[r²SCAN molecular dynamics] pristine aluminum (111) surface, recoil ejection of Al from the surface, outermost aluminum atom, bonded to 9 Al neighbors in the surface, launched outward along the normal with 4.55 eV, 0.83 nm² surface cell at 0 K, one trajectory: peak pull-back force F_max(Al) = 1.21 eV/Å, vertical rise Δz of Al at maximum force = 2.58 angstrom, outgoing angle θ_out measured from the normal as the Al gets clear of the surface = 1 degrees, lateral kinetic energy of the Al atom as it clears the surface = 0.00 eV, substrate kinetic energy as the aluminum atom escapes from the surface = 0.10 eV, maximum substrate atom displacement at the moment of Al escape = 0.19 angstrom
[r²SCAN molecular dynamics] bare (101̄0)-oriented AlN surface, recoil ejection of Al from the surface, single trajectory, Al bonded to 3 N atoms of the slab and 0.21 Å lower than the highest atom, given 13.92 eV of kinetic energy along the outward normal, 0.93 nm² supercell, T = 0 K: peak pull-back force F_max(Al) = 5.96 eV/Å, vertical rise Δz of Al at maximum force = 0.81 angstrom, outgoing angle θ_out measured from the normal as the Al gets clear of the surface = 29 degrees, lateral kinetic energy of the Al atom as it clears the surface = 0.32 eV, substrate kinetic energy as the aluminum atom escapes from the surface = 1.01 eV, maximum substrate atom displacement at the moment of Al escape = 0.36 angstrom